When neutral F_i in CsZnAs in P6_3/mmc, No. 194 (24-atom cell, from the pure elements) is calculated with DFT (r2SCAN), the formation energy is -3.74 eV.
When neutral Va_Nb in barium iron niobate (Ba2FeNbO6) in Fm-3m, No. 225 (40-atom cell, from the pure elements) is calculated with LAK (remark: not the ground state; doubtful: it includes the strain energy of another functional's geometry), the formation energy is 12.28 eV.
We ran DFT (r2SCAN) on neutral Ti_Y in Mg6YTi in P4/mmm, No. 123 (32-atom cell, from the pure elements) and found that its formation energy is 0.90 eV.
When neutral Va_Cu in TaCuAl6 in P4/mmm, No. 123 (32-atom cell, from the pure elements) is calculated with DFT (PBEsol), the formation energy is 1.07 eV.
When neutral Va_Fe (next to 11 Fe and 3 Ge) in Fe5Ge in P-3m1, No. 164 (36-atom cell, Fe-rich) is calculated with SOGGA (remark: doubtful: it includes the strain energy of another functional's geometry), the formation energy is 1.55 eV.
When neutral Se_Bi (6-fold site) in Bi4Se2S in R-3m, No. 166 (28-atom cell, from the pure elements) is calculated with rVV10, the formation energy is 1.59 eV.
We ran DFT (r2SCAN) on a neutral Cl vacancy in a sheet of Cu2MoCl6 (36-atom cell, from the pure elements) and found that its formation energy is 1.86 eV.
We ran DFT (r2SCAN) on neutral O_i in CsMnO6At in P312, No. 149 (27-atom cell, from the pure elements) and found that its formation energy is 3.00 eV.
When neutral Va_F in silver(I) fluoride (AgF) in P6_3/mmc, No. 194 (36-atom cell, F-rich) is calculated with hybrid DFT (HSE06) (remark: doubtful: it includes the strain energy of another functional's geometry), the formation energy is 2.78 eV.
When neutral Rh_Al (site 1 of 2) in RhNiAl2 in P4/mmm, No. 123 (24-atom cell, from the pure elements) is calculated with hybrid DFT (HSE06) (remark: doubtful: it includes the strain energy of another functional's geometry), the formation energy is 1.87 eV.
We ran r2SCAN+D3(BJ)-ATM on neutral Va_Os in Rb2OsO2F4 in C2/m, No. 12 (36-atom cell, from the pure elements) (remark: doubtful: it includes the strain energy of another functional's geometry) and found that its formation energy is 7.84 eV.
When neutral Va_Fe (site 1 of 6) in MnFe14Zn in Cmmm, No. 65 (32-atom cell, from the pure elements) is calculated with MACE-MPA-0 (machine-learned potential), the formation energy is 2.18 eV.